{"compound": "an N vacancy with added S near the interface of SiO2 on the polar faces of GaN", "system": "1.3 Å into the GaN from interface 1, the Ga face, (0001), of GaN against SiO2", "method": "HSE06", "remark": "one site in one model; the defect moves or rebonds away from this site; not checked against measurements", "dissociation energy for release of a free S atom, defect charge q = +1 in both initial and final states [eV]": 5.08}
{"compound": "Ga dangling bond (backed by three N) after S addition, near the interface of Si₃N₄ on the polar faces of GaN", "system": "0.6 Å inside GaN from interface 1, Si₃N₄/GaN on the (0001) Ga face", "method": "r2SCAN", "remark": "one site in one model; the defect moves or rebonds away from this site; the site was built around H, so may be tight; a lower structure may be missing; the passivant also bonds to other atoms; not checked against measurements", "dissociation energy for release of a free S atom, defect charge q = -1 in both initial and final states [eV]": 3.54, "S removal energy referenced to the free atom at EF = Ev + Eg of GaN (positive if bound) [eV]": 3.54}